Formula	Case	Method	Remark	avg. cation Bader charge, cation plane no. 13 [e]	avg. cation Bader charge, cation plane no. 14 [e]	avg. cation Bader charge, cation plane no. 15 [e]	avg. cation Bader charge, cation plane no. 16 [e]	avg. cation Bader charge, cation plane no. 17 [e]
short-circuited capacitor of tetragonal P4mm BaTiO₃ (001) between a SrO-terminated SrRuO₃(001) bottom electrode and a SrO-terminated SrMoO₃(001) top electrode	17 cation planes thick, ending in TiO2, cubic perovskite SrRuO3 and cubic perovskite SrMoO3 strained to fit the film, abrupt single-domain model, polarized away from the top interface, reached by spontaneous reversal from the opposite polarity, planes counted from the interface that the polarization points away from	r2SCAN+rVV10	not checked against measurements	2.29	1.56	2.29	1.56	2.28